Calculated properties

Formula; Space group; Functional; Result
CdI2-type hafnium(IV) sulfide; -; SevenNet-l3i5+D3(BJ) (machine-learned potential); mean atomic volume 21.6 Å³/atom
tetragonal Sr₂LuV₃O₈; P4mm; PBE+U; "lattice parameter a 3.912 Å; lattice parameter c 11.88 Å"